| formula | symmetry | system | functional | remark | substitution energy [eV] |
|---|---|---|---|---|---|
| InN | - | selenium-for-indium substitution, 1 in 24 | vdW-DF-cx | doubtful: it includes the strain energy of another functional's geometry | 3.72 |
| phi-AgIn2 | - | gallium-for-silver substitution, 1 in 8 | r²SCAN | - | 0.20 |
| Nb5Si3 | Fmmm, no. 69 | vanadium-for-niobium substitution (4-fold site), 1 in 20 | r²SCAN+SOC | - | 0.05 |
| Hf2Zr3Se7Te3 | P1 | P substituting for Se (site 4 of 7), 1 in 14 | rVV10 | - | 1.32 |